Calculated properties

## a-InGaZnO (In:Ga:Zn = 5:1:6), In atom (neighbours O at 2.03, 2.04, 2.14, 2.26 and 2.33 Å; nearest metal Zn at 2.93 Å; 2.46 Å from the defect) at an O vacancy holding one H (charge 0; as H on metal; the missing O was bonded to 3 In and 1 Zn; nearest metals Zn at 1.9 Å, In at 2.5 Å, Zn at 2.6 Å, In at 2.6 Å and In at 2.8 Å)
DFT-r2SCAN results
remark: not checked against measurements; a learned potential made the glass; the structure isn't a minimum in HSE06; it may ionize in a larger cell; this method's Ga and In couplings were 30 to 70% too small in two measured radicals; the isotropic part lacks core polarization; this form is never the stable one in HSE06
isotropic ¹¹⁵In hyperfine coupling: 229 MHz
principal ¹¹⁵In hyperfine value (smallest in size): 225 MHz
principal ¹¹⁵In hyperfine value (middle in size): 226 MHz
principal ¹¹⁵In hyperfine value (largest in size): 236 MHz